Computed values

Calculations on O interstitial defect in amorphous InGaZnO4, cooling rate = 270 K/ps (at a site where it rests at charge 0 as a peroxide ion, with O bonded to In at 2.18 Å, In at 2.21 Å, and O bonded to In at 2.11 Å) with DD-PBE0 (remark: a learned potential made the glass; not checked against measurements, and a related check on crystals missed; one site in one model) yield a charge-state transition level (0/-2) under the CBM of 1.28 eV and a charge-state transition level (0/-2) referenced to the VBM of 2.33 eV.